First-principles data

Crystal, Case, Method, Remark, Result
a-SiO₂ (4.1 OH/nm²), "reaction [C2H3O2]* + Ta(NMe2)5 → NMe2* + [C2H3O2]Ta(NMe2)4 (Ta(NMe2)5 = pentakis(dimethylamido)tantalum) at a full inhibitor layer of acetic acid (bound by AcOH + OH* → C2H3O2* + H2O; 3.4 per nm²), less one molecule per cell,, 1.45 nm² cell", r2SCAN+rVV10, not checked against measurements; an unconfirmed saddle; one patch of a glass that a learned potential made; the slab has a lower form, transition-state energy (relative to the separated reactants) 0.60 eV; activation barrier (from the adsorbed state) 1.42 eV
amorphous Si₃N₄ surface with 4.3 NH₂ nm⁻² and 4.3 NH nm⁻², "reaction [CH3O3S]* + Ru(tmm)(CO)3 → [CH3O3S]Ru(tmm)(CO)2* + CO (Ru(tmm)(CO)3 = tricarbonyl(trimethylenemethane)ruthenium) at a full inhibitor layer of methanesulfonic acid (bound by MeSO3H + NH2* → CH3SO3* + NH3; 3.4 per nm²), 1.16 nm² cell", optB88-vdW//r2SCAN+rVV10, not checked against measurements; an unconfirmed saddle; its edge-sharing tetrahedra may be unusually reactive; one patch of a glass that a learned potential made; the slab has a lower form, transition-state energy (relative to the separated reactants) 1.08 eV; activation barrier (from the adsorbed state) 1.89 eV
bare TiN(100), "reaction [C4H7O]* + Mo(PhEt)2 → [C4H7O]Mo(PhEt)* + PhEt (Mo(PhEt)2 = bis(ethylbenzene)molybdenum) at a full inhibitor layer of butanal (bound by butanal → C4H7O* + ½ H2; 5.6 per nm²), less one molecule per cell,, 1.78 nm² cell", rev-vdW-DF2//r2SCAN+rVV10, "not checked against measurements; from a constrained structure, not a true saddle; the true top may be higher", transition-state energy (relative to the separated reactants) 0.80 eV; activation barrier (from the adsorbed state) 1.57 eV
bare Ru(0001) surface, "reaction RuCp2 → C10H9Ru* + H* (by C-H scission; RuCp2 = bis(cyclopentadienyl)ruthenium) at a full inhibitor layer of bis(dimethylamino)dimethylsilane (bound by SiMe2(NMe2)2 → SiC6H17N2* + ½ H2; 1.9 per nm²), 1.57 nm² cell", optB88-vdW//r2SCAN+rVV10, "not checked against measurements; an unconfirmed saddle; the inhibitors move aside, over an unknown barrier", "transition-state energy (relative to the separated reactants) 0.74 eV; activation barrier (from the adsorbed state) 1.62 eV; shift of the transition-state energy by the inhibitor (inhibited less uninhibited surface, each at its best site) 2.30 eV"
a-Al₂O₃ (7.2 OH/nm²), "reaction O-[C4H12NSi]* + MoO2Br2 → O-MoOBr2(O[C4H12NSi])* at a full inhibitor layer of bis(dimethylamino)dimethylsilane (bound by SiMe2(NMe2)2 + H* → SiC4H12N* + C2H7N; 1.8 per nm²), less one molecule per cell,, 1.11 nm² cell", rev-vdW-DF2//r2SCAN+rVV10, not checked against measurements; an unconfirmed saddle; one patch of a glass that a learned potential made; other bonds change too; the slab has a lower form, transition-state energy (relative to the separated reactants) 0.11 eV; activation barrier (from the adsorbed state) 1.34 eV
porous OSG low-k dielectric (SiCOH) with Si:CH3 = 3:2 (represented by Si₂₇C₁₈O₄₅H₅₄), "reaction Si-CH3 + H2O → Si-OH + CH4 of one molecule with one Si-CH3 bond, lowest found in a search over such bonds", rev-vdW-DF2 on r2SCAN+rVV10 geometries, "barely checked against measurements; the glass is a bond-switching model; probably about 0.2 eV too low, to judge by coupled cluster on molecules; includes a lasting rearrangement of the glass", transition-state energy (relative to the free gas and the empty glass) 1.56 eV
bare W(110) surface, "reaction [C5H14NSi]* + Mo(MeCp)(CO)2(NO) → MeCp* + [C5H14NSi]Mo(CO)2(NO)* (Mo(MeCp)(CO)2(NO) = dicarbonyl(methylcyclopentadienyl)(nitrosyl)molybdenum) at a full inhibitor layer of (dimethylamino)trimethylsilane (bound by SiMe3(NMe2) → SiC5H14N* + ½ H2; 2.0 per nm²), 1.48 nm² cell", r2SCAN+rVV10, "not checked against measurements; from a constrained structure, not a true saddle", transition-state energy (relative to the separated reactants) 2.86 eV; activation barrier (from the adsorbed state) 3.44 eV
bare Cu(111) surface, "reaction CoCp2 → Co(C5H5)* + C5H5* (CoCp2 = bis(cyclopentadienyl)cobalt) at a full inhibitor layer of butanethiol (bound by BuSH → C4H9S* + ½ H2; 6.1 per nm²), 1.48 nm² cell", rev-vdW-DF2//r2SCAN+rVV10, "not checked against measurements; a surface atom is drawn up, over an unknown barrier; from a constrained structure, not a true saddle", "transition-state energy (relative to the separated reactants) 2.99 eV; activation barrier (from the adsorbed state) 3.31 eV; shift of the transition-state energy by the inhibitor (inhibited less uninhibited surface, each at its best site) 2.24 eV"
OSG (SiCOH) with one methyl group per Si atom (modeled as Si₂₂C₂₂O₃₃H₆₆), "reaction Si-CH3 + HCl → Si-Cl + CH4 of one molecule with one Si-CH3 bond, at one 1.85 Å bond picked for a low product, with the attacked Si bonded to 2 O and 2 C, and the leaving C to 3 H and 1 Si at angles of 110°, 111° and 112° to the bond", PBE0-D3(BJ) on r2SCAN+rVV10 geometries, "barely checked against measurements; the glass is a bond-switching model; probably about 0.2 eV too low, to judge by coupled cluster on molecules", transition-state energy (relative to the free gas and the empty glass) 1.51 eV; activation barrier (from the molecule's lowest state beside the bond) 1.43 eV
amorphous HfO2 with 6.7 OH per nm², "reaction O-H* + Hf(NMe2)4 → O-Hf(NMe2)3* + HNMe2 (Hf(NMe2)4 = tetrakis(dimethylamido)hafnium) at a full inhibitor layer of butylamine (bound by BuNH2 + OH* → C4H10N* + H2O; 4.2 per nm²), 1.19 nm² cell", optB88-vdW//r2SCAN+rVV10, "not checked against measurements; a surface atom is drawn up, over an unknown barrier; an unconfirmed saddle; one patch of a glass that a learned potential made", "transition-state energy (relative to the separated reactants) 1.38 eV; activation barrier (from the adsorbed state) 2.40 eV; shift of the transition-state energy by the inhibitor (inhibited less uninhibited surface, each at its best site) 3.39 eV"
"hydroxylated monoclinic ZrO2(-111), with 4.5 bridging OH per nm²", "reaction O-H* + HfCl4 → O-HfCl3* + HCl, 1.33 nm² cell", rev-vdW-DF2//r2SCAN+rVV10, r2SCAN+rVV10 missed its lab check on barriers; a higher saddle may lie on the way; an unconfirmed saddle; the saddle covers only part of the step; the saddle may be that of another motion, transition-state energy (relative to the separated reactants) -1.96 eV
non-crystalline Ta₂O₅, "reaction Ta-O + H2 → Ta-H + H-O of one molecule with one Ta-O bond, mean over 3 typical bonds", r2SCAN+rVV10, "barely checked against measurements; a learned potential made the glass; probably about 0.2 eV too low, to judge by coupled cluster on molecules; the search is unsure in glasses with a metal; reducing the cations instead may be far more favourable; at some sites the attacked bond doesn't fully break; the search may have missed a lower form; at some sites a higher saddle may lie on the way", transition-state energy (relative to the free gas and the empty glass) 1.89 eV
p(2×2) asymmetric-dimer structure of clean Si₀.₅Ge₀.₅(100), "reaction SiH2Cl2 → SiH2Cl* + Cl*, 1.22 nm² cell", optB88-vdW//r2SCAN+rVV10, r2SCAN+rVV10 missed its lab check on barriers; a lower path may exist; one random arrangement of the alloy, transition-state energy (relative to the separated reactants) -0.27 eV
otherwise clean (112̄0)-oriented GaN surface, "reaction H2(g) + CH3* → H* + CH4(g) (exchange with a surface group; the molecule's H atom bonds to the surface group's C atom, and the rest of the molecule stays on the surface) at a surface Ga atom, a neighbouring N bears H, 1.14 nm² cell", RPBE//r2SCAN+rVV10, not checked against measurements, transition-state energy (relative to the separated reactants) 1.42 eV; reverse barrier (from the adsorbed products) 1.25 eV
"(2×1) Si(100) with Cl on every dimer atom, one each", "etch step (*Ge)SiCl3 + Cl(g) → *Ge• + SiCl4(g) (Cl• breaking the last Si-Ge back bond, from the Si side; once the site has reacted with 2 Cl2; Ge in place of three of the site's Si neighbours), 1.18 nm² cell", HSE06-D3(BJ)//r2SCAN+rVV10, this method missed its lab check on barriers; a lower path may exist; includes the strain of a crowded layer; semilocal DFT tends to lower or remove radicals' barriers; without the halogen atom's spin-orbit coupling, transition-state energy (relative to the separated reactants) 0.35 eV
"Mo native oxide, modeled as a-MoO₃ with 4.1 OH/nm²", "reaction O-H* + Hf(NMe2)4 → O-Hf(NMe2)3* + HNMe2 (Hf(NMe2)4 = tetrakis(dimethylamido)hafnium) at a full inhibitor layer of ethanol (bound by EtOH + OH* → C2H5O* + H2O; 3.4 per nm²), 1.46 nm² cell", rev-vdW-DF2//r2SCAN+rVV10, "not checked against measurements; from a constrained structure, not a true saddle; may be too low, as electrons probably enter the slab's coarsely sampled conduction band; one patch of a glass that a learned potential made", transition-state energy (relative to the separated reactants) -0.75 eV; activation barrier (from the adsorbed state) 0.57 eV
hydrogenated amorphous SiC with 42 atomic percent hydrogen (simulated as Si₄₀C₄₄H₆₀), "reaction Si-C + HF → Si-F + H-C of one molecule with one Si-C bond, at one 1.9 Å bond picked for a low transition state, with the attacked Si bonded to 4 C, and the leaving C to 4 Si at angles of 86°, 121° and 122° to the bond", PBE0-D3(BJ) on r2SCAN+rVV10 geometries, "barely checked against measurements; the glass is a bond-switching model; probably about 0.2 eV too low, to judge by coupled cluster on molecules", transition-state energy (relative to the free gas and the empty glass) 0.68 eV; activation barrier (from the molecule's lowest state beside the bond) 1.01 eV
organosilicate glass (SiCOH) with CH2 as a quarter of its bridges (modelled as Si32C16O48H32), "reaction Si-C + HCl → Si-Cl + H-C of one molecule with one Si-C bond, at one 1.86 Å bond picked as typical, with the attacked Si bonded to 2 O and 2 C, and the leaving C to 2 H and 2 Si at angles of 107°, 110° and 115° to the bond", PBE0-D3(BJ) on r2SCAN+rVV10 geometries, "barely checked against measurements; the glass is a bond-switching model; probably about 0.2 eV too low, to judge by coupled cluster on molecules", transition-state energy (relative to the free gas and the empty glass) 1.86 eV; activation barrier (from the molecule's lowest state beside the bond) 1.80 eV
borophosphosilicate glass with three B and two P to 14 Si (modelled as Si28B6P4O75), "reaction B-O + H2 → B-H + H-O of one molecule with one B-O bond, lowest found in a search over such bonds", r2SCAN on r2SCAN+rVV10 geometries, "barely checked against measurements; the glass is a bond-switching model; probably about 0.2 eV too low, to judge by coupled cluster on molecules; the attacked bond doesn't fully break", transition-state energy (relative to the free gas and the empty glass) 0.95 eV
bare Mo(110) surface, "reaction C4H10O3P* + H2O → BuPO3H2 + OH* at a full inhibitor layer of butylphosphonic acid (bound by BuPO3H2 → PC4H10O3* + ½ H2; 5.9 per nm²), 1.54 nm² cell", RPBE//r2SCAN+rVV10, r2SCAN+rVV10 missed its lab check on layers' densities and losses; a higher saddle may lie on the way, transition-state energy (relative to the separated reactants) 1.40 eV
"amorphous Si2N2O with 1.7 NH2, 3.4 OH and 3.4 NH per nm²", "reaction N-H* + MoF6 → N-MoF5* + HF, 1.18 nm² cell", rev-vdW-DF2//r2SCAN+rVV10, r2SCAN+rVV10 missed its lab check on barriers; its edge-sharing tetrahedra may be unusually reactive; one patch of a glass that a learned potential made; the slab has a lower form, transition-state energy (relative to the separated reactants) 0.08 eV
bare Co(0001) surface, "reaction MoCl5 → MoCl4* + Cl* at a full inhibitor layer of bis(dimethylamino)dimethylsilane (bound by SiMe2(NMe2)2 → SiC6H17N2* + ½ H2; 0.7 per nm²), 1.47 nm² cell", optB88-vdW//r2SCAN+rVV10, not checked against measurements; other bonds change too, transition-state energy (relative to the separated reactants) -4.22 eV; reaction energy (from the separated reactants to the adsorbed products) -4.92 eV